Simulation summary

formula & space group & system & method & remark & result \\
\hline
adsorbed Fe cluster of size n = 6 on an isolated MoS2 monolayer with a 1/16 fraction of S vacancies in its top S plane & - & most stable structure located, not reacted with the substrate & HSE06+D3(BJ)//r2SCAN+rVV10 & the same calculation in r2SCAN+rVV10 missed its lab check; each separated part has a vacancy of its own; rests on an intact structure that is metastable against reacting with the surface; the program warned about an electronic state & splitting energy into 4-atom + 2-atom adsorbed clusters -0.46 eV \\
gaseous SeBr2 & - & name: selenium dibromide & binary-encounter-Bethe (BEB) theory on Hartree-Fock orbitals with an ωB97M-V threshold & this method missed its lab check & maximum total electron ionization cross section σ_max 11.9 Å² \\
diamond cubic Si & Fd-3m & Ni on Si's site, charge -1, 1 unpaired electron, no free-carrier scattering & HSE06 (partly with r2SCAN force constants) + T-matrix and Boltzmann transport & the same calculation in r2SCAN missed its lab check on dopants that give free carriers; leaves out scattering by the defect's spin or reorientation; rough, as it's largely extrapolated to long waves; rough, as its electronic state depends on the k-points & phonon heat conductivity for 1 × 10²¹ defects per cubic centimeter at 300 K 7.77 W/m-K \\
cadmium atom replacing tungsten in a free-standing 2H-WS2 monolayer & - & - & dielectric-dependent range-separated hybrid r2SCAN & such values missed their lab check & (−/2−) level relative to the valence band maximum 2.73 eV; (−/2−) level's depth below the conduction band minimum 0.20 eV; absolute (-1/-2) transition level (vacuum level = 0) -3.71 eV \\
a shorted capacitor of polar (Pca21) ZrO2 (001) between W(110) electrodes & - & 8 cation planes thick, bcc W strained to fit the film, abrupt single-domain model, polarization counted from cubic fluorite, with 1 O added for each outermost cation at its top interface, polarized away from the top interface & PBEsol with a finer k-mesh on r2SCAN+rVV10 geometries & not checked against measurements; includes any change in the interface's reconstruction & formation energy of the O-rich interface from the stoichiometric one, referenced to O2 at 0 K without correction -3.82 eV per O added \\
a-InGaZnO (In:Ga:Zn = 5:1:6) & - & O atom (bonded to 1 In and 3 Zn; 3.50 Å from the defect) at an O vacancy holding two H (charge +2; as one H on metal and a hydroxyl; the missing O was bonded to 2 In and 1 Ga; nearest metals Ga at 1.8 Å, In at 2.3 Å, In at 2.4 Å, Zn at 3.4 Å and Zn at 3.7 Å) & DFT-r2SCAN & not checked against measurements; a learned potential made the glass; without the cell's charged background, about 0.2 eV higher per unit of positive charge; with the core hole its sign may differ & initial-state O 1s binding energy relative to the average for oxygen in the defect-free film 0.13 eV; defect-induced initial-state shift in the O 1s binding energy of the same atom -0.07 eV \\
gaseous AlHEt2 & - & name: diethylhydridoaluminium & G0W0@ωB97X-D3(BJ)//ωB97X-D3(BJ) & - & EB of occupied level 1 (numbered from the HOMO, degenerate levels grouped) 9.6 eV \\
AlAs & - & interstitial B atom (B_i), in the lowest-energy configuration along its migration path & DFT-PBEsol & a rival form or path lies close; not checked against measurements & lowest of the three principal elastic dipole components, charge -1, Fermi level pinned to the VBM (positive = lattice dilation) 4.9 eV; median eigenvalue of Pij for q = -1 and EF = Ev (positive = lattice expansion) 5.5 eV; highest principal component of the elastic dipole tensor, P_max (charge state -1, Fermi level at the valence band maximum, positive for expansion of the host) 8.6 eV \\
alpha-Al2O3 & R-3c & substitutional Se on the O site (Se_O), charge +1, spin 1/2, about C2 symmetry, nucleus: Al with 6 O at 1.85 to 2.04 Å, 4.74 Å from the atom with the most spin, mean of 2 alike & r2SCAN on HSE06 geometries & this charge is never the stable one & ²⁷Al nuclear quadrupole coupling constant (NQCC) 3.01 MHz; net spin within the atom's Voronoi cell 0.005 electrons \\
hydroxylated (111) surface of bixbyite-type In2O3 with a bridging OH coverage of 3.4 nm⁻² & - & C atom (in C2H6InO; bonded to 3 H and O) of the adsorbed product of the step O-InMe2* + H2O2 → O-InMe(OMe)* + H2O (earlier: InMe3 binds at O-H and loses Me as CH4), coverage 0.56 × 10¹⁴ cm⁻² & PBEsol ΔSCF on r2SCAN+rVV10 geometries & not checked against measurements; the product may have lower forms & ΔBE(C 1s) vs. C bonded to 3 H and In in InMe3(g) 0.96 eV \\
hydroxylated monoclinic HfO2(001), with 7.6 bridging OH per nm² & - & Cl atom (in AlCl2; bonded to Al) of the adsorbed product of the step O-H* + AlCl3 → O-AlCl2* + HCl, coverage 0.95 per nm² & PBEsol ΔSCF on r2SCAN+rVV10 geometries & not checked against measurements; the product may have lower forms & Cl 2p3/2 binding energy shift relative to Cl bonded to Al in gas-phase AlCl3 -2.89 eV \\
La_i in amorphous Y2Si2O7 & - & average of the lowest-energy sites of the cells & DD-PBE0 on r2SCAN geometries & not checked against measurements; a learned potential made the glass & (3+/+) level relative to the valence band maximum 4.98 eV \\
atomic iodine adsorbed on the Si-terminated (10-12) surface of TaSi2 with 3.9 preadsorbed N(CH3)2 per nm² & - & A = 1.53 nm² & rev-vdW-DF2 & this method missed its lab check on clean surfaces & binding energy to the surface (negative if bound) -2.44 eV \\
V_Si near the HfSiO4/Si(001) interface & - & interface 1: upper (001) face of Si next to HfSiO4, distance into Si: 1.8 Å, site coordination: 4 Si & DFT-HSE06 & one site in one model; a metastable level; a nearby site is lower; a lower state of another sort isn't counted; the defect moves or rebonds away from this site; includes a wider rearrangement of the stack; its rebonding leaves an atom further out short of a bond; not converged with the cell's size; this method missed its lab check; includes rebonding & vertical trap level ET − EV(Si) for charge 0 → -1 1.24 eV; lattice relaxation energy following the vertical 0 → -1 transition 0.34 eV; mass-weighted distortion ΔQ (0/-1) 20.1 amu^½ Å \\
alpha-quartz SiO2 & P3_221 & C–P defect pair (C_O–P_Si), total spin moment of 2 μB in the +1 charge state and 1 μB in the 0 charge state & DFT-HSE06 & such energies were too low in their lab check & vertical optical emission energy, conduction band to defect, charge +1 before capture 3.21 eV; Franck-Condon photoionization energy for electron release from charge 0 5.92 eV; vertical emission energy for recombination of a valence band hole with the defect in charge state 0 1.91 eV; vertical photoionization energy for hole emission from charge state +1 4.62 eV \\
a-InGaZnO (In:Ga:Zn = 3:1:1) & - & In atom (bonded to 4 O; 3.64 Å from the defect) at an O vacancy (charge 0; the missing O was bonded to 2 In and 2 Zn; nearest metals In at 1.6 Å, In at 1.8 Å, Zn at 2.3 Å, Zn at 2.5 Å and Zn at 3.2 Å) & LAK on r2SCAN geometries & such values missed their lab check, which had only other elements; a learned potential made the glass; includes a lasting rearrangement of the glass & ¹¹⁵In quadrupolar coupling constant C_Q -256 MHz \\